First-principles data

When octamethylcyclotetrasiloxane adsorbed on α-cristobalite SiO2(101) with 4.9 single silanols per nm² (coverage 0.61 per nm², intact) is calculated with r²SCAN+rVV10, the shortest hydrogen bond (O-H···O, from the surface's H to the acceptor) is 1.84 Å, the largest change in Si-O bond length on adsorption is 0.020 Å and the largest change in Si-C bond length on adsorption is -0.013 Å.
We ran r²SCAN+rVV10 on butanal adsorbed on Si(100)-(2×1), with one OH and one H on each dimer, and every OH on the same side of the row (coverage 0.85 per nm², intact) (remark: at best metastable, as a reacted form is lower in r2SCAN+rVV10) and found that its shortest hydrogen bond (O-H···O, from the surface's H to the acceptor) is 1.73 Å and its largest change in C-O bond length on adsorption is 0.010 Å.